Calculated properties

uncovered (110) face of molybdenum, C atom (bonded to 3 H and Al) of intact adsorbed AlHMe2, 0.89 nm⁻² coverage | r2SCAN ΔSCF on r2SCAN+rVV10 geometries (remark: not checked against measurements; partly dissociated, with a bond stretched by over 18%; at best metastable, as a reacted form is lower) | core-level C 1s binding-energy shift (relative to C bonded to 3 H and Al in gaseous AlHMe2, after adding the adsorbate-free surface's work function) -1.56 eV | initial-state part of the C 1s shift (relative to C bonded to 3 H and Al in gaseous AlHMe2, after adding the adsorbate-free surface's work function) 0.47 eV | final-state (screening) part of the C 1s shift (relative to C bonded to 3 H and Al in gaseous AlHMe2, after adding the adsorbate-free surface's work function) -2.03 eV
hydroxyl-covered wurtzite-type ZnO(0001) bearing 5.6 bridge-bonded OH groups per square nanometer, C atom (bonded to 3 H and C; C-C 1.50 Å) of intact adsorbed acetylacetone (enol), 0.92 nm⁻² coverage | r2SCAN ΔSCF on r2SCAN+rVV10 geometries (remark: not checked against measurements; the slab has an unscreened polarization field; at best metastable, as a reacted form is lower; a bond of the surface opens) | ΔEB(C 1s) relative to C bound to 3 H and C (non-H neighbor at 1.50 Å) in the free Hacac molecule -2.44 eV | initial-state part of the C 1s shift (relative to C bonded to 3 H and C in gaseous Hacac, 1.50 Å from its heavy neighbour) -1.10 eV | final-state (screening) part of the C 1s shift (relative to C bonded to 3 H and C in gaseous Hacac, 1.50 Å from its heavy neighbour) -1.34 eV
β-Si₃N₄(0001) (6.0 NH₂/nm², 6.0 NH/nm²), C atom (in a molecule with no bond to the surface; bonded to 2 H, O and C) of intact adsorbed BuOH, 0.67 nm⁻² coverage | HSE06 ΔSCF on r2SCAN+rVV10 geometries (remark: not checked against measurements) | core-level C 1s binding-energy shift (relative to C bonded to 2 H, O and C in gaseous BuOH) -1.61 eV
uncovered (111) face of iridium, C atom (in C7H9Ru; bonded to 3 C and Ru) of the adsorbed product of the step Ru(EtCp)2 → Ru(EtCp)* + EtCp*, 0.98 nm⁻² coverage | RPBE ΔSCF on r2SCAN+rVV10 geometries (remark: not checked against measurements; the product may have lower forms) | core-level C 1s binding-energy shift (relative to C bonded to 3 C and Ru in gaseous Ru(EtCp)2, after adding the adsorbate-free surface's work function) -0.08 eV
(101) face of alpha-cristobalite SiO₂ carrying 4.9 hydroxyls per square nanometre as single silanols, C atom (in a molecule with no bond to the surface; bonded to 3 H and Si; one of 3 alike) of intact adsorbed SiMe3(OMe), 0.61 nm⁻² coverage | HSE06 ΔSCF on r2SCAN+rVV10 geometries (remark: not checked against measurements) | core-level C 1s binding-energy shift relative to C bonded to 3 H and Si in gaseous SiMe3(OMe) -0.04 eV
bare θ-TaN(0001), ending in Ta, C atom (in C5HF6O2; bonded to H and 2 C, and to 2 Ta of the surface) of reacted hexafluoroacetylacetone (enol) (split into C5HF6O2 (on Ta) and H (on Ta)), 1.12 nm⁻² coverage | RPBE ΔSCF on r2SCAN+rVV10 geometries (remark: not checked against measurements; the surface is metastable, as it has a lower form; other products may be lower) | core-level C 1s binding-energy shift (relative to C bonded to H and 2 C in gaseous Hhfac, after adding the adsorbate-free surface's work function) -1.94 eV
clean (110) surface of RuAl, C atom (bonded to H, 2 C and Ru; C-C 1.42 to 1.43 Å, C-Ru 2.30 Å; one of 5 alike) of intact adsorbed RuCp2, 1.00 nm⁻² coverage | PBEsol ΔSCF on r2SCAN+rVV10 geometries (remark: not checked against measurements; partly dissociated, with a bond stretched by over 18%; at best metastable, as a reacted form is lower) | C 1s CLS (reference: C bonded to H, 2 C and Ru in RuCp2 gas, adsorbate-free surface WF added) -0.73 eV
β-Ga₂O₃ (010) surface without adsorbates, C atom (in C5H7O2; bonded to O and 2 C; one of 2 alike) of reacted acetylacetone (enol) (split into C5H7O2 (on Ga) and H (on O)), 0.73 nm⁻² coverage | r2SCAN ΔSCF on r2SCAN+rVV10 geometries (remark: not checked against measurements; the surface is metastable, as it has a lower form; other products may be lower; less sure, as electrons probably drifted into a level that the hole pulls down) | ΔBE of C 1s with respect to C bonded to O and 2 C in isolated acetylacetone (C-O 1.25 Å, C-C 1.43 to 1.50 Å) 0.43 eV | final-state (screening) part of the C 1s shift (relative to C bonded to O and 2 C in gaseous Hacac, C-O 1.25 Å, C-C 1.43 to 1.50 Å) -1.36 eV
gaseous 2-butyne, C atom (bonded to 3 H and C; one of 2 alike), isolated molecule | all-electron r2SCAN ΔSCF on r2SCAN+rVV10 geometries | C 1s CLS relative to C coordinated to 4 H in an isolated CH₄ molecule 0.58 eV
bare Si(100) slab with p(2×2) dimer buckling, C atom (bonded to 2 H, N and C; C-N 1.49 Å, C-C 1.52 Å; one of 2 alike) of intact adsorbed Zr(NEtMe)4, 0.42 nm⁻² coverage | PBEsol ΔSCF on r2SCAN+rVV10 geometries (remark: not checked against measurements; partly dissociated, with a bond stretched by over 18%) | shift in C 1s binding energy relative to C bonded to 2 H, N and C in gas-phase Zr(NEtMe)4 (TEMAZ) -0.01 eV
hydroxylated (001) surface of monoclinic ZrO₂ with 7.5 bridging OH groups per nm², C atom (in C7H11HfN; bonded to H, 2 C and Hf; one of 5 alike) of the adsorbed product of the step O-H* + O-Hf(C5H5)(NMe2)2* → (O)2Hf(C5H5)(NMe2)* + HNMe2 (earlier: HfCp(NMe2)3 binds at O-H and loses NMe2 as HNMe2), 0.93 nm⁻² coverage | HSE06 ΔSCF on r2SCAN+rVV10 geometries (remark: not checked against measurements; the product may have lower forms) | BE(C 1s) − BE(C 1s of C bonded to H, 2 C and Hf in gaseous HfCp(NMe2)3) -0.22 eV
p(2×2)-O/Pt(111) (0.25 ML, fcc hollow), C atom (in C9H9O3Ru; bonded to 3 H and C) of the adsorbed product of the step Ru(dmbd)(CO)3 → C9H9O3Ru* + H* (Ru(dmbd)(CO)3 dissociates at a C-H bond of one of the diene's methyls; dmbd = 2,3-dimethylbutadiene), 0.94 nm⁻² coverage | PBEsol ΔSCF on r2SCAN+rVV10 geometries (remark: not checked against measurements; the program warned about the relaxation's electronic state; the product may have lower forms) | core-level C 1s binding-energy shift (relative to C bonded to 3 H and C in gaseous Ru(dmbd)(CO)3, after adding the adsorbate-free surface's work function) -0.86 eV